| Crystal | Case | Method | O-O bond length in the molecule [Å] | Largest displacement of an atom of the sheet [Å] | Net spin moment [μB] |
|---|---|---|---|---|---|
| one O2 molecule on free-standing monolayer h-BN with a four-atom pore (one N and its three nearest neighbours) whose 6 edge atoms are each terminated by one H | at the equilibrium physisorption geometry | r²SCAN+rVV10 | 1.223 | 0.03 | 2 |